Calculated properties

Crystal; Space group; Theory; Conduction-band effective mass [m0]
C11H9F3N4O2; P-1; r2SCAN+rVV10; 17.00